Simulation summary

tetragonal strontium titanium oxide, Va_O-Va_Ti, charge -1, spin 1/2, on the O site with 4 Sr and 2 Ti at a mean 2.49 Å, about C1 symmetry, nucleus: Ti with 6 O at 1.85 to 2.08 Å, 3.94 Å from the atom with the most spin / hybrid DFT (HSE06) (remark: this charge is never the stable one; some of the distortion may be the host's own) / isotropic HFCC of titanium-47 0.72 MHz / A_dip(⁴⁷Ti) (A∥ = A_iso + 2A_dip) -0.13 MHz / C_Q(⁴⁷Ti) 6.74 MHz / quadrupole asymmetry parameter 0.71 / local spin population from Voronoi analysis -0.004 electrons / d-projected spin magnetization within the atom's PAW sphere -0.005 electrons